Calculated properties

formula; space group; method; result
Cd₂O₄Pd; Pbam; r²SCAN; "electric field gradient Vzz at Cd -7.51 ×10²¹ V/m²; EFG asymmetry (Cd) 1"
RbMnNpO6; P312; r²SCAN+U; "electric field gradient Vzz at Rb -6.39 ×10²¹ V/m²; EFG asymmetry (Rb) 0.00; Rb quadrupolar coupling magnitude 20.6 MHz; highest pure quadrupole resonance frequency of rubidium 10.3 MHz; electric field gradient Vzz at Mn -0.34 ×10²¹ V/m²; EFG asymmetry (Mn) 0.00"